Simulation summary

TiLaAsO2 (No. 63), at 600 K; r2SCAN meta-GGA; phonon frequency below which 50% of the heat is carried 77 cm^-1; phonon frequency below which 90% of the heat is carried 201 cm^-1